First-principles data

[r²SCAN+rVV10] a Se vacancy near the interface of amorphous Al2O3 on monolayer WSe2, 1.6 Å into the monolayer WSe2 from interface 1 (remark: one site in one model; shallow levels aren't counted; includes a wider rearrangement of the stack): energetically favored charge state with EF at the top of the valence band of monolayer WSe2 = 0.00 e, thermodynamically stable charge state q at EF = Ec of monolayer WSe2 = -1 e